Formula, Case, Method, Remark, Result
a-Ga-Zn-O (cation ratio Ga:Zn = 1:2), "Zn atom (bonded to 3 O at 1.87 to 1.95 Å), quenched, defect-free, sample ID 4", LAK on r2SCAN geometries, such values missed their lab check; a learned potential made the glass, nuclear quadrupole coupling constant C_Q of ⁶⁷Zn 49.1 MHz
a-Ga-Zn-O (cation ratio Ga:Zn = 1:5), "Zn atom (bonded to 4 O; 1.96 Å from the defect) at an O vacancy (charge +2; the missing O was bonded to 4 Zn; nearest metals Zn at 2.0 Å, Zn at 2.2 Å, Zn at 2.6 Å, Zn at 2.9 Å and Zn at 3.3 Å)", r²SCAN, such values missed their lab check; a learned potential made the glass, nuclear quadrupole coupling constant C_Q of ⁶⁷Zn -14.3 MHz; η_Q 0.77
a-Ga-Zn-O (cation ratio Ga:Zn = 1:1), "Zn atom (bonded to 3 O and 1 H; to 4 O without the defect; 1.69 Å from the defect) at interstitial H (charge -1; as H on metal; nearest metals Zn at 1.6 Å, Zn at 1.7 Å, Ga at 3.2 Å, Ga at 3.2 Å and Ga at 3.5 Å)", r²SCAN, such values missed their lab check; a learned potential made the glass; usually not the lowest form at this charge; includes a lasting rearrangement of the glass, nuclear quadrupole coupling constant C_Q of ⁶⁷Zn 10.6 MHz; η_Q 0.68
amorphous In-Zn oxide (In:Zn = 1:5), "Zn atom (bonded to 3 O; to 4 O without the defect; 1.90 Å from the defect) at an O vacancy (charge 0; the missing O was bonded to 1 In and 3 Zn; nearest metals Zn at 1.7 Å, Zn at 1.9 Å, Zn at 2.0 Å, In at 2.6 Å and Zn at 3.1 Å)", LAK on r2SCAN geometries, such values missed their lab check; a learned potential made the glass; it may ionize in a larger cell, nuclear quadrupole coupling constant C_Q of ⁶⁷Zn -25.0 MHz
a-InGaZnO4 at a low density of 5.53 g/cm³, "Zn atom (bonded to 4 O; to 5 O without the defect; 3.27 Å from the defect) at an O vacancy with one H 2.6 Å away (charge -1; as H on metal; the missing O was bonded to 2 In and 1 Zn; the metals nearest to the vacant site are In at 1.5 Å, In at 1.9 Å, Zn at 3.3 Å, Zn at 3.4 Å and Zn at 3.5 Å)", r²SCAN, "such values missed their lab check; a learned potential made the glass; the structure isn't a minimum in HSE06; metals trap two of the electrons, and in HSE06 such forms are almost never as stable as charge +1; the sign means little, as η is near 1", nuclear quadrupole coupling constant C_Q of ⁶⁷Zn -30.1 MHz; η_Q 0.96
amorphous In-Ga-Zn oxide (In:Ga:Zn = 1:1:4), "Zn atom (bonded to 3 O; to 4 O without the defect; 1.82 Å from the defect) at an O vacancy (charge 0; the missing O was bonded to 4 Zn; nearest metals Zn at 1.6 Å, Zn at 1.7 Å, Zn at 1.8 Å, Zn at 1.8 Å and Ga at 3.5 Å)", HSE06 on r2SCAN geometries, such values missed their lab check; a learned potential made the glass, nuclear quadrupole coupling constant C_Q of ⁶⁷Zn 15.1 MHz
a-In-Zn-O (cation ratio In:Zn = 1:3), "Zn atom (bonded to 4 O; 3.89 Å from the defect) at interstitial H (charge -1; as H on metal; nearest metals Zn at 1.6 Å, Zn at 1.7 Å, In at 3.0 Å, Zn at 3.0 Å and In at 3.1 Å)", LAK on r2SCAN geometries, such values missed their lab check; a learned potential made the glass; the structure isn't a minimum in HSE06; usually not the lowest form at this charge, nuclear quadrupole coupling constant C_Q of ⁶⁷Zn -17.7 MHz
amorphous In-Ga-Zn-O (In:Ga:Zn = 1:2:1), "Zn atom (bonded to 3 O; to 4 O without the defect; 2.65 Å from the defect) at an O vacancy (charge +2; the missing O was bonded to 1 In, 1 Ga and 2 Zn; nearest metals Ga at 2.5 Å, In at 2.6 Å, Zn at 2.6 Å, Zn at 3.4 Å and Ga at 3.5 Å)", LAK on r2SCAN geometries, such values missed their lab check; a learned potential made the glass, nuclear quadrupole coupling constant C_Q of ⁶⁷Zn 52.3 MHz